First-principles data

Within rev-vdW-DF2//r2SCAN+rVV10, the reaction BH3(g) + Cl* → BH2* + HCl(g) (exchange with a surface group; the two bonds swap partners) at a surface Ge atom next to Ge on chlorine-terminated Si(001)-2×1 surface (2.36 nm² cell) (remark: not checked against measurements) is found to have an energy change on going from the separated reactants to the separated products of 0.38 eV.

the reaction chd* → cyclo[CH2CHCHCHCHCH]* + H* on Mo(110) precovered with 1.1 PhMe per nm² (1.75 nm² cell, chd: 1,3-cyclohexadiene) was studied in harmonic transition-state theory on optB88-vdW//rev-vdW-DF2 (remark: the same calculation in rev-vdW-DF2 missed its lab check on clean surfaces' barriers; any barrier to entering the layer is left out; may be too fast, as any rise to the separated fragments isn't counted), where its log10 of the reactive sticking probability at 300 °C, assuming no blocking by the layer equals 0.0.

Within DFT (r2SCAN), a S–Ti defect pair (S(C)–Ti(Si)) in 4H-SiC (in its lowest form at each charge) (remark: not checked against measurements) is found to have a charge-state transition level (+/0) referenced to the VBM of 2.27 eV, a rate of change with pressure of E_T − E_V for the (+1/0) level of 5 meV/GPa and a linear pressure coefficient of E_CBM − ε(+1/0) of -2 meV/GPa.

The etch step *NH2 + *NH → *N + NH3(g) (NH3 forming from NH2 and a neighbouring NH; once the site has reacted with 3 HF) on clean TiN(100) (1.16 nm² cell) was studied in r2SCAN+rVV10 (remark: not checked against measurements; a better way to the gas may need less; a higher saddle may lie on the way; the initial surface may have a lower form; the reference surface relaxed to a lower form; the saddle covers only a later part of the step), where its highest overall barrier between any state and a later state, with the desorption step counted equals 1.62 eV.

the reaction H2* → 2 H* on Si-terminated MnP-type RhSi(011) (axes b < a < c) precovered with 8.8 Cl per nm² (1.58 nm² cell) was studied in r2SCAN+rVV10//rev-vdW-DF2 (remark: not checked against measurements), where its ΔE of reaction with adsorbates at infinite separation equals -0.70 eV.

Zn(i) migration in tantalum nitride (TaN) [No. 187] was studied in optB86b-vdW on r2SCAN geometries (remark: not checked against measurements), where its E_m in the (001) plane equals 2.86 eV, its upper bound on the 3D migration barrier equals 4.39 eV and its formation energy of the highest transition state for Zn migration, referenced to bulk Zn equals 12.36 eV.

Within DFT (r2SCAN), an interstitial W atom in amorphous hydrogenated silicon carbonitride, a-SiCN:H, containing 39 at.% H (charge 0, mean over cells) (remark: the glass is a bond-switching model; charge or spin leaves the guest in some cells; an electronic state is unsure; a saddle is unconfirmed) is found to have a W Bader charge, transition-state configuration of migration of 1.25 e, a total magnetic moment at the transition state of migration of 0.5 μ_B, a shortest interatomic distance to W at the migration transition state of 1.65 Å and a saddle-point strain energy of the amorphous network during migration of 13.18 eV.

yttrium platinum germanide (YPtGe2) [No. 71] (r2SCAN structure, axes a < b < c) was studied in DFT (r2SCAN), where its G/A (ballistic) across (111) equals 0.328 ×10¹⁵ S/m².

Within r2SCAN+rVV10, the reaction WF5* → WF4* + F* (further dissociation; following WF6 → WF5* + F*; the grafted W is bonded to two O of the surface) on bare m-ZrO2(-111) (1.33 nm² cell) (remark: not checked against measurements) is found to have a ΔE_rxn of -0.08 eV and a ΔE to the best-site product found of -0.76 eV.

Within DFT (r2SCAN), interstitial Cl at the Frank partial of vacancy type in Si [Fd-3m] (Burgers vector 1/3⟨111⟩, line along ⟨110⟩, fault plane (111), core structure: 5/7 ring, with every atom fourfold, one defect per 15.4 Å of line) (remark: this method missed its lab check) is found to have a binding energy to the dislocation in charge state +1 (positive = attractive) of 2.23 eV and a binding energy to the dislocation in charge state 0 (positive = attractive) of 2.51 eV.

Within hybrid DFT (HSE06), a single Si vacancy in the near-interface region of Si4O5N2 on (001)-oriented Si (1.0 Å into the Si from interface 1, at a site bonded to 1 O + 3 Si) (remark: one site in one model; one charge is only metastable; its rebonding leaves an atom further out short of a bond; this method missed its lab check; includes rebonding) is found to have an optical (vertical) transition level ε_opt(+2→+1) above the valence band edge of Si of 0.32 eV, a relaxation energy after the vertical transition from charge +2 to +1 of 0.51 eV and a configuration-coordinate difference ΔQ between the +2 and +1 charge states of 7.2 amu^½ Å.

Within binary-encounter-Bethe (BEB) theory on G0W0 levels//ωB97X-D3(BJ), gaseous TiCl2(OH) (name: dichloro(hydroxo)titanium) (remark: not checked against measurements) is found to have a total electron ionization cross section at 70 eV of 12.4 Å², a total electron ionization cross section at 100 eV of 12.1 Å², a total electron ionization cross section at 200 eV of 9.70 Å², a total electron ionization cross section at 500 eV of 5.75 Å² and a total electron ionization cross section at 1000 eV of 3.50 Å².

A Cl–H defect pair (Cl(O)–H(i)) in cuprite (Cu2O) (charge 0) was studied in DFT (r2SCAN), where its average net Bader charge of 2 copper atoms at a distance of 3.5 Å from the defect centre equals 0.59 e, its net Bader charge of one oxygen atom located 3.8 Å from the centre of the defect equals -1.10 e, its net Bader charge of one copper atom located 4.1 Å from the centre of the defect equals 0.54 e, its average net Bader charge of 2 copper atoms at a distance of 4.3 Å from the defect centre equals 0.55 e, its average net Bader charge of 2 copper atoms at a distance of 4.4 Å from the defect centre equals 0.56 e and its net Bader charge of one oxygen atom located 4.7 Å from the centre of the defect equals -1.09 e.

Within RPBE//r2SCAN+rVV10, the etch step (*Ge)2GeBr2 → the surface without it + GeBr2(g) (GeBr2 leaving; once the site has reacted with 1 Br2) on bromine-passivated Ge(100)-2×1 surface with one bromine atom on each dimer atom (1.28 nm² cell) (remark: r2SCAN+rVV10 missed its lab check on desorption; includes the strain of a crowded layer; one ligand starts as a bridge to another atom; other bonds change too) is found to have an E_des of the gaseous product of -0.23 eV.

the [Sr(C6H6O7)(H2O)6] species in an aqueous medium (dodecahedral, singlet, ligand bound by 2 carboxyl O, protonated at alcohol O and carboxyl O; ligand, in any protonation state: citrate) was studied in B3LYP-D4/C-PCM with 12 explicit outer waters, where its Sr–O(ligand carboxyl) bond distance (mean) equals 2.619 Å, its average Sr–O distance to the coordinated water molecules equals 2.656 Å, its number of hydrogen bonds donated to outer-sphere water molecules equals 9 and its no. of H-bonds accepted from outer H₂O equals 9.

Within PBEsol (partly with r2SCAN force constants) + T-matrix, Pb replacing Ga (Pb(Ga)) in alpha-GaN (charge -1) (remark: not checked against measurements; the defect's scattering is probably a little low; a charged defect's resonance can depend on the cell's size) is found to have a lowest resonance frequency of phonon scattering from scattering phase shifts, sharp and broad resonances alike of 1.9 THz.

A Sn–vacancy defect pair (Sn(Zn)–V(Zn)) in wurtzite ZnO (in its lowest form at each charge) was studied in hybrid DFT (HSE06) (remark: energies and stresses disagree on it; not checked against measurements), where its relaxation volume in charge state 0 equals 7.8 Å^3.

AlH(CH3)2* dissociation to AlH(CH3)* and CH3* on Al-precovered, Al-terminated Al3Ta(110) (17.2 added atoms/nm²) (1.4 nm² cell) was studied in harmonic transition-state theory on RPBE//rev-vdW-DF2 (remark: the barrier may be too high, as the path starts above the reactants' lowest state), where its log10 of the rate constant of the forward reaction in s⁻¹ at 200 °C equals 7.3, its log10 of the rate constant of the forward reaction in s⁻¹ at 300 °C equals 8.1, its log10 of the rate constant of the forward reaction in s⁻¹ at 400 °C equals 8.7 and its base-10 logarithm of the reactive sticking coefficient at 300 °C equals -4.4.

An O atom (bonded to 3 In and 1 Zn; 3.77 Å from the defect) at an O vacancy holding one H (charge -1; as H on metal; the missing O was bonded to 2 In and 1 Zn; nearest metals In at 1.4 Å, In at 2.0 Å, Zn at 3.1 Å, Zn at 3.2 Å and In at 3.7 Å) in amorphous In-Zn-O with In:Zn = 2:1 was studied in LAK on r2SCAN geometries (remark: such values missed their lab check; a learned potential made the glass; metals trap two of the electrons, and in HSE06 such forms are almost never as stable as charge +1; includes a lasting rearrangement of the glass; the sign means little, as η is near 1), where its nuclear quadrupole coupling constant C_Q of ¹⁷O equals 3.17 MHz.

zinc blende AlN with B on 4.17% of the cation sites and Lu on 4.17% of the cation sites (stress-free, one quasi-random Al44B2Lu2N48 cell) was studied in r2SCAN+rVV10, where its CN_eff(Al) equals 4.0, its mean bond distance of Al to its bonded neighbours equals 1.892 Å, its CN_eff(Lu) equals 4.0, its mean bond distance of Lu to its bonded neighbours equals 2.119 Å, its CN_eff(B) equals 3.9 and its mean bond distance of B to its bonded neighbours equals 1.675 Å.

Within DFT (r2SCAN), a Si dangling bond backed by two C and one O near the interface of SiO2 on the (001) face of 3C-SiC (0.8 Å into the 3C-SiC from interface 1, total charge +1, reaction: Si-H + H on an anion → bare Si + H2) (remark: one path at one site in one model; a higher saddle may be missing; the same calculation in HSE06 missed its lab check) is found to have a ΔE‡ (forward) of 1.14 eV and an E_TS − E_FS of 1.08 eV.

F trapped at a vacancy of Al in titanium aluminum nitride (Ti2AlN) [No. 194] was studied in r2SCAN+rVV10 on rescaled r2SCAN geometries (remark: not checked against measurements), where its log₁₀(N_vac/N_host) for a trapped F fraction of 0.5 at T = 100 °C equals -28.2, its log₁₀(N_vac/N_host) for a trapped F fraction of 0.5 at T = 400 °C equals -15.9 and its log₁₀(N_vac/N_host) for a trapped F fraction of 0.5 at T = 800 °C equals -10.1.

An O atom (bonded to 2 Hf at 1.98 Å with an angle of 169°; 1.0 Å from the defect's centre; 2.4 Å into the amorphous HfO2 from the interface) at an O vacancy (charge 0; 1.9 Å into the amorphous HfO2 from the interface) in a stack of a-HfO2-coated a-InGaZnO4 was studied in HSE06 ΔSCF (remark: atoms' shifts narrowly missed their lab check; one small model of the interface; includes a wider rearrangement of the stack; atoms move off their sites; the carrier is trapped on other atoms nearby), where its defect-induced shift in the O 1s binding energy of the same atom equals -0.25 eV.

An ordered monolayer of the thiol C11H24S (R-SH → RS* + ½ H2, R = undecyl) on clean Ni(111) (3.85 molecules per nm², 1 per cell) was studied in r2SCAN+rVV10 on rev-vdW-DF2 geometries (remark: not checked against measurements; uncertain by about 0.2 μB), where its adsorbate-induced shift in the spin moment of the FM slab equals -0.3 μB per molecule.

α-Ga2O3 (R-3c) with Ta on 3.12% of the Ga sites (1.3×10²¹ cm⁻³) (periodic array of neutral dopants, at the undoped r2SCAN lattice, site symmetry 1, no spin-orbit coupling) was studied in DFT (r2SCAN) (remark: not checked against measurements; another form is close in energy, and other methods may prefer it), where its rigid-band Fermi level above the CBM of the pristine host at the same electron density equals 1.280 eV and its DOS at the Fermi level in the rigid-band approximation (undoped host, same electron density) equals 2e+21 per eV per cm³.

Within r2SCAN+rVV10, the reaction Si-H + NH3 → Si-NH2 + H2 of one molecule with one Si-H bond in Si-rich a-SiN:H with 13 at.% H (Si52N56H16 model) (at one 1.49 Å bond picked for a low transition state, with the attacked Si bonded to 2 H and 2 N, and the leaving H to 1 Si) (remark: the glass is a bond-switching model) is found to have a change in zero-point energy on forming the prereaction complex from the gas-phase molecule and the empty glass of 0.11 eV and a ZPE correction to the reaction energy (relative to the free gas and the empty glass, by-product removed to the gas phase) of -0.16 eV.

Within HISS, O interstitial in amorphous InGaZnO4 (cooling rate 3 K/ps) (at a site where it rests at charge 0 as a peroxide ion, with O bonded to Ga at 2.01 Å, In at 2.19 Å, In at 2.30 Å, and O bonded to Zn at 1.96 Å, In at 2.42 Å, Fermi level at the conduction band minimum, against ½O2) (remark: a learned potential made the glass; not checked against measurements, and a related check on crystals missed; one site in one model) is found to have a formation energy in charge state 0 of 0.91 eV and a formation energy in charge state -2 of -1.46 eV.

the aqueous conversion of [Ce(C7H4O3)(H2O)6]⁺ (square antiprismatic, doublet, ligand bound by 1 carboxyl O and 1 phenolic O) to [Ce(C7H4O3)(H2O)7]⁺ (capped square antiprismatic, doublet, ligand bound by 1 carboxyl O and 1 phenolic O) (balanced by liquid water; ligand, in any protonation state: salicylate) was studied in PBE0-D3(BJ)/SMD//B3LYP-D4 with no outer waters (remark: not checked against measurements), where its standard free energy change ΔG° at 25 °C equals 9.7 kJ mol⁻¹.

Within r2SCAN+rVV10, the reaction Ga-O + H2 → Ga-H + H-O of one molecule with one Ga-O bond in Ga2O3 with an amorphous structure (at one 1.92 Å bond picked as typical, with the attacked Ga bonded to 5 O, and the leaving O to 3 Ga at angles of 113° and 115° to the bond, in the product) (remark: a learned potential made the glass; other bonds change too; reducing the cations instead may be far more favourable) is found to have a Ga(attacked)–O(leaving) distance of 3.69 Å, a d(Ga–H) between the attacked atom and the attacking atom from the molecule of 1.58 Å, a distance d(H–H) between the molecule's attacking atom and the atom being transferred of 2.94 Å and a distance of the transferred hydrogen atom from the leaving oxygen atom of 0.99 Å.

Within r2SCAN+rVV10//rev-vdW-DF2, CH3 adsorbed on RuAl(110) exposing both Al and Ru atoms (remark: the same calculation in rev-vdW-DF2 missed its lab check on binding energies; the slab's lower magnetic state isn't used) is found to have a harmonic ΔG_ads at 200 °C, 10 Pa of -0.95 eV, a harmonic ΔG_ads at 300 °C, 10 Pa of -0.71 eV and a harmonic ΔG_ads at 400 °C, 10 Pa of -0.46 eV.

Within rev-vdW-DF2//r2SCAN+rVV10, the etch reaction CuI(s) + 2 PMe3(g) → CuI(PMe3)2(g) of periodic bulk crystal of CuI [F-43m] (remark: only r2SCAN+rVV10 has a lab check's verdict) is found to have an overall energy of reaction per atom etched of -0.79 eV.

Within DFT (r2SCAN), the Cl dopant at the O site of amorphous In-Ga-O with cation ratio In:Ga = 1:1 (at an O site originally bonded to Ga at 1.83 Å, In at 2.09 Å, In at 2.10 Å) (remark: a learned potential made the glass; not checked against measurements; one site in one model; one of its charges may have a lower form; the ion has left its site, so it's more like an interstitial near a neutral vacancy; includes a lasting rearrangement of the glass) is found to have a charge-state transition level (+/-) under the CBM of -0.95 eV.